Computed values

1. a single Sn adatom on bare NiSi(010), in the setting Pnma, whose b is the shortest axis: r²SCAN+rVV10 (remark: probably depends on the cell's size; the thin slab distorts; the surface is metastable, as it has a lower form) nearest-neighbor Ni distance at the lowest-energy site 2.60 angstrom, vertical adatom height in the most favourable adsorption site, referenced to the clean surface's outermost atom 1.39 angstrom, Bader charge at the lowest-energy site 0.40 e, Hirshfeld spin moment (absolute value) of the adsorbed atom at its global-minimum adsorption site 0.00 μ_B
2. single Re atom adsorbed on Ni(111): RPBE (remark: functionals disagree on its spin) nearest-neighbor Ni distance at the lowest-energy site 2.32 angstrom, vertical adatom height in the most favourable adsorption site, referenced to the clean surface's outermost atom 1.76 angstrom, Bader charge at the lowest-energy site 0.09 e, Hirshfeld spin moment (absolute value) of the adsorbed atom at its global-minimum adsorption site 2.35 μ_B, E(hcp) − E(fcc) -0.050 eV